Calculated properties

GaB3NPAs2 (Cm) / PET-OMAD-S+D3(BJ) (machine-learned potential) / shear modulus (Hill average): 108.1 GPa / Young's modulus (Hill average): 264.2 GPa / Poisson's ratio (Hill average): 0.222 / Vickers hardness (empirical estimate): 16.32 GPa / longitudinal speed of sound in a polycrystal: 7.754 km/s / transverse speed of sound in a polycrystal: 4.634 km/s
SnZnRb2Te4 (I-42m), -0.5% strain applied along the [001] axis / PBEsol / mean electron effective mass: 0.29 electron masses
Bi2O2S (bismuth oxysulfide) (Pnnm) / DD-r2SCANH / onset of strong absorption (10 per μm): 2.699 eV / reflectance at 589 nm: 31.57 % / refractive index at 589 nm: 3.564 / extinction coefficient at 589 nm: 0.002 / refractive index at 193 nm: 1.769 / extinction coefficient at 193 nm: 2.627
PbTi3O (Pm-3m), fixed Ti3SnO cell / r2SCAN / calculated band gap: 0.0 eV
monoclinic WNb12O33, biaxial ε∥ = +1%, (100) plane / SevenNet-0 (machine-learned potential) / energy relative to the unstrained cell: 1.805 meV/atom / mean in-plane stress, positive in tension: 1.989 GPa
Cs2PdSe2 (Immm) / r2SCAN / calculated band gap: 1.1 eV
CuLaO3 (R-3c), +1% strain applied along the [11-20] axis / PBEsol / density of states within about 0.2 eV of the Fermi level: 0.262 states/eV per atom / energy relative to the unstrained cell: 0.344 meV/atom / uniaxial stress, positive in tension: 1.049 GPa
BiSbO4 (bismuth antimonate) (Cmmm) / r2SCAN / shear modulus (Hill average): 64.10 GPa / Young's modulus (Hill average): 169.9 GPa / Poisson's ratio (Hill average): 0.326 / longitudinal speed of sound in a polycrystal: 5.690 km/s / transverse speed of sound in a polycrystal: 2.894 km/s
NiPd2Mn3 (Imma) / r2SCAN / net magnetic moment: 2.3 μB per atom
Rb2MnI6 (Fm-3m) / HSEsol / largest spin moment on one atom: 4.020 μB
Ni2PtCo3FeMn (P2/m), biaxial ε∥ = +3.6%, (001) plane / HSE12 / density of states within about 0.2 eV of the Fermi level: 0.211 states/eV per atom / spin polarisation near the Fermi level: -27.14 % / largest spin moment on one atom: 4.050 μB
PtSi2 (C2/m) / LDA / density of states within about 0.2 eV of the Fermi level: 0.202 states/eV per atom
ordered Hf0.75Zr0.25O2 (R-3m), P = 15 GPa / PBEsol / mean electron effective mass: 0.90 electron masses
Fe2MnPd (Fm-3m) / PBEsol+DMFT / largest lasting moment of a d shell in the paramagnet: 2.999 μB / largest instantaneous moment of a d shell: 3.327 μB
Ir13Cr3 (Amm2) / PBEsol (remark: doubtful) / density of states within about 0.4 eV of the Fermi level: 0.952 states/eV per atom / spin polarisation near the Fermi level: 0.14 % / largest spin moment on one atom: 1.041 μB
AgTaO3 (silver tantalate) (C2/m) / rev-vdW-DF2 / median energy of the optical transitions: 6.567 eV